In_W substitutional defect in amorphous W$_4$N, average over sites / r²SCAN (remark: not checked against measurements; a learned potential made the glass; only 1 site gave a value; sites were chosen for an easy hop of the host's atom) / E$_m$ into a neighbouring V_W 0.31 eV / relative activation energy for vacancy hopping vs W (barrier difference less binding) -1.77 eV
P_W substitutional defect in amorphous WSi$_2$, average over sites / PBEsol on r2SCAN geometries (remark: not checked against measurements; a learned potential made the glass; sites were chosen for an easy hop of the host's atom) / E$_m$ into a neighbouring V_W 0.89 eV